Calculated properties

r2SCAN meta-GGA gives non-crystalline CoP (atomic ratio Co:P = 86:14) (remark: a learned potential made the glass) a Young's modulus of elasticity of 140.692 GPa.
r2SCAN meta-GGA predicts that non-crystalline NiHfP (atomic ratio Ni:Hf:P = 45:31:24) (remark: a learned potential made the glass; the density missed its lab check) has a Young's modulus of elasticity of 137.870 GPa, a mean coordination by solid-angle shells of 11.103 and a mean bond length by solid-angle shells of 2.665 Å.
r2SCAN meta-GGA gives TiZrYN glass (atomic ratio Ti:Zr:Y:N = 55:14:12:19) (remark: a learned potential made the glass; the density missed its lab check) a Young's modulus of elasticity of 92.805 GPa, a mean coordination by solid-angle shells of 11.083 and a mean bond length by solid-angle shells of 2.883 Å.
r2SCAN meta-GGA predicts that Sc2Fe3Ru (P63/mmc, no. 194) has a Young's modulus of elasticity of 168 GPa and an elastic anisotropy index Aᵁ of 0.12.
r2SCAN meta-GGA predicts that non-crystalline Ni7W3 (remark: a learned potential made the glass; the density missed its lab check) has a Young's modulus of elasticity of 162.690 GPa, a mean coordination by solid-angle shells of 12.290 and a mean bond length by solid-angle shells of 2.574 Å.
r2SCAN meta-GGA predicts that non-crystalline FeAlBC (atomic ratio Fe:Al:B:C = 55:17:19:9) (remark: a learned potential made the glass) has a Young's modulus of elasticity of 162.915 GPa.
r2SCAN meta-GGA gives non-crystalline ZrMo (atomic ratio Zr:Mo = 72:28) (remark: a learned potential made the glass) a Young's modulus of elasticity of 61.855 GPa.
r2SCAN meta-GGA gives non-crystalline WNb (atomic ratio W:Nb = 64:36) (remark: a learned potential made the glass) a Young's modulus of elasticity of 143.666 GPa.
r2SCAN meta-GGA predicts that non-crystalline MgTaNi (atomic ratio Mg:Ta:Ni = 61:32:7) (remark: a learned potential made the glass) has a Young's modulus of elasticity of 57.192 GPa.
r2SCAN meta-GGA predicts that ZrFe4Al (F-43m, no. 216) has a Young's modulus of elasticity of 180 GPa.
r2SCAN meta-GGA gives amorphous Fe82P13Zr5 (remark: a learned potential made the glass; the density missed its lab check) a Young's modulus of elasticity of 131.146 GPa, a mean coordination by solid-angle shells of 12.454 and a mean bond length by solid-angle shells of 2.611 Å.
r2SCAN meta-GGA gives non-crystalline ZrAlCu (atomic ratio Zr:Al:Cu = 63:22:15) (remark: a learned potential made the glass) a Young's modulus of elasticity of 75.412 GPa.
r2SCAN meta-GGA predicts that non-crystalline MgWTa (atomic ratio Mg:W:Ta = 57:30:13) (remark: a learned potential made the glass) has a Young's modulus of elasticity of 67.463 GPa.
r2SCAN meta-GGA gives non-crystalline NiZrAl (atomic ratio Ni:Zr:Al = 60:26:14) (remark: a learned potential made the glass; the density missed its lab check) a Young's modulus of elasticity of 101.399 GPa, a mean coordination by solid-angle shells of 11.953 and a mean bond length by solid-angle shells of 2.698 Å.
r2SCAN meta-GGA gives non-crystalline FeTaB (atomic ratio Fe:Ta:B = 75:8:17) (remark: a learned potential made the glass; the density missed its lab check) a Young's modulus of elasticity of 166.350 GPa, a mean coordination by solid-angle shells of 12.210 and a mean bond length by solid-angle shells of 2.518 Å.
r2SCAN meta-GGA gives non-crystalline FeZrSi (atomic ratio Fe:Zr:Si = 64:17:19) (remark: a learned potential made the glass; the density missed its lab check) a Young's modulus of elasticity of 131.319 GPa, a mean coordination by solid-angle shells of 12.280 and a mean bond length by solid-angle shells of 2.679 Å.
r2SCAN meta-GGA gives non-crystalline FeB (atomic ratio Fe:B = 83:17) (remark: a learned potential made the glass) a Young's modulus of elasticity of 158.361 GPa.
r2SCAN meta-GGA predicts that amorphous Fe79B13Co8 (remark: a learned potential made the glass) has a Young's modulus of elasticity of 132.459 GPa.
r2SCAN meta-GGA predicts that non-crystalline FeMoB (atomic ratio Fe:Mo:B = 60:11:29) (remark: a learned potential made the glass; the density missed its lab check) has a Young's modulus of elasticity of 178.783 GPa, a mean coordination by solid-angle shells of 11.895 and a mean bond length by solid-angle shells of 2.451 Å.
r2SCAN meta-GGA gives non-crystalline FeBC (atomic ratio Fe:B:C = 66:28:6) (remark: a learned potential made the glass) a Young's modulus of elasticity of 181.825 GPa.
r2SCAN meta-GGA gives amorphous Fe60B34Nb6 (remark: a learned potential made the glass; the density missed its lab check) a Young's modulus of elasticity of 202.522 GPa, a mean coordination by solid-angle shells of 11.690 and a mean bond length by solid-angle shells of 2.411 Å.
r2SCAN meta-GGA predicts that amorphous Fe65B22P13 (remark: a learned potential made the glass) has a Young's modulus of elasticity of 159.749 GPa.
r2SCAN meta-GGA predicts that non-crystalline CoB (atomic ratio Co:B = 68:32) (remark: a learned potential made the glass) has a Young's modulus of elasticity of 182.437 GPa.
r2SCAN meta-GGA predicts that amorphous Cu55Zr45 (remark: a learned potential made the glass; the density missed its lab check) has a Young's modulus of elasticity of 72.585 GPa, a mean coordination by solid-angle shells of 12.067 and a mean bond length by solid-angle shells of 2.869 Å.